α-cristobalite SiO2(101) with a single-silanol density of 4.9 nm⁻², reaction Ge-O-H* + TiCl4 → Ge-O-TiCl3* + HCl (next cycle's ligand exchange; following O-H* + GeCl4 → O-GeCl3* + HCl and then O-GeCl3* + H2O → O-GeCl2(OH)* + HCl and then O-GeCl2(OH)* + H2O → O-GeCl(OH)2* + HCl and then O-GeCl(OH)2* + H2O → O-Ge(OH)3* + HCl; the grafted Ge is bonded to one O of the surface), calculated in a cell of 1.63 square nanometers by transition-state theory on rev-vdW-DF2//r²SCAN+rVV10 (remark: r2SCAN+rVV10 missed its lab check on barriers) => decadic logarithm of the unimolecular rate constant (s⁻¹) for reaction of the adsorbed complex at 300 °C 8.5, decadic logarithm of the unimolecular rate constant (s⁻¹) for reaction of the adsorbed complex at 400 °C 9.2
H-terminated Si(100)-(2×1) with one H per dimer atom, reaction Si-H* + Ge2H6 → Si-GeH3* + GeH4 (ligand exchange on a hydrogen-ended surface; GeH3 = germyl), calculated in a cell of 1.18 square nanometers by transition-state theory on HSE06-D3(BJ)//r²SCAN+rVV10 with a ωB97M-V cluster correction (remark: not checked against measurements) => decadic logarithm of the unimolecular rate constant (s⁻¹) for reaction of the adsorbed complex at 300 °C -10.6, decadic logarithm of the unimolecular rate constant (s⁻¹) for reaction of the adsorbed complex at 400 °C -7.1
otherwise clean InAs(110), reaction Ga(C2H5)2* → GaC2H5* + H* + C2H4(g) (β-hydride elimination; the group's β H atom goes to a surface In atom that is bonded to its site) at two bonded surface atoms (In-H and As-Ga(C2H5)2), 1.57 nm² cell by transition-state theory on ωB97M-V//r²SCAN+rVV10 (remark: not checked against measurements) => log k (base 10, s⁻¹), 400 °C -1.4, log k (base 10, s⁻¹), 550 °C 1.2, log k (base 10, s⁻¹), 700 °C 3.0
monoclinic HfO2(-111), bare, reaction SiH3* → SiH2* + H* (further dissociation; following SiH3(NiPr2) → SiH3* + NiPr2*; the grafted Si is bonded to one O of the surface), calculated in a cell of 1.31 square nanometers by transition-state theory on HSE06-D3(BJ)//r²SCAN+rVV10 (remark: not checked against measurements) => log10 of the first-order rate constant for barrier crossing in 1/s at 100 °C 2.2, log10 of the first-order rate constant for barrier crossing in 1/s at 200 °C 4.3, log10 of the first-order rate constant for barrier crossing in 1/s at 300 °C 5.6, log10 of the first-order rate constant for barrier crossing in 1/s at 400 °C 6.5